Simulation summary

1. R-3m YOF(0001) on monolayer MoSe2: r2SCAN+rVV10 (remark: this method missed its lab check) electronic permittivity of the film along the normal 3.11